Computed values

At the r²SCAN, for the best-conducting or the mean polarisation level, In3GaSn in P2_1/m (wavelength: 633, thickness: 10) shows an energy of the lowest plasmon for the best-conducting or the mean polarisation of 12.15 eV.

According to r²SCAN, for the best-conducting or the mean polarisation, Li2PbBi in Fm-3m has an energy of the lowest plasmon for the best-conducting or the mean polarisation of 3.94 eV.

According to r²SCAN, for the best-conducting or the mean polarisation, LiInGa in Cmcm has an energy of the lowest plasmon for the best-conducting or the mean polarisation of 12.26 eV.

At the r²SCAN, for the best-conducting or the mean polarisation level, r-TiAl2 shows an energy of the lowest plasmon for the best-conducting or the mean polarisation of 16.69 eV.